Computed values

Formula, Symmetry, Method, Result
K2Co2Si2O7(O2), P-1, r2SCAN, calculated minimum direct band gap 1.14 eV
CuMg4V2O10, C2, r2SCANh, calculated minimum direct band gap 1.76 eV; mass density 3.92 g/cc; energy relative to competing phases 85 meV per atom